First-principles data

Q: What does GFN1-xTB (tight binding) give for ordered Ge0.25Si0.75 [No. 156] ((10-10) in-plane biaxial strain of -2%)?
A: The energy relative to the unstrained cell is 9.584 meV/atom and the mean in-plane stress, positive in tension is -3.459 GPa.

Q: What does SevenNet-l3i5+D3(BJ) (machine-learned potential) give for NiAs-type BaO [P63/mmc] (-0.8% uniaxial strain along [1-100])?
A: The energy relative to the unstrained cell is 0.331 meV/atom and the uniaxial stress, positive in tension is -0.633 GPa.

Q: What does MACE-MPA-0 (machine-learned potential) give for MgCd2Zn3O6 [No. 8] (+3% [001] uniaxial strain, lateral dimensions fixed)?
A: The energy relative to the unstrained cell is 5.624 meV/atom and the uniaxial stress, positive in tension is 4.308 GPa.

Q: What does PBE give for ordered In0.5Ga0.5AlO3 [No. 146] (under biaxial strain of +1% in the (0001) plane, other dimensions fixed)?
A: The energy relative to the unstrained cell is 2.882 meV/atom and the mean in-plane stress, positive in tension is 4.963 GPa.